formula  symmetry  case  functional  Fermi contact hyperfine coupling a_iso of ¹⁷O [MHz]  A_dip(¹⁷O) (A∥ = A_iso + 2A_dip) [MHz]  ¹⁷O quadrupole coupling constant [MHz]  Voronoi spin population of the atom [electrons]
α-alumina  R-3c  substitutional Cu on the Al site (Cu(Al)), charge +1, spin 1/2, about C1 symmetry, nucleus: O with 1 Cu at 1.86 Å and 3 Al at 1.90 to 2.05 Å, 1.86 Å from the atom with the most spin  DD-PBE0 on HSE06 geometries  -9.75  7.29  -9.56  -0.045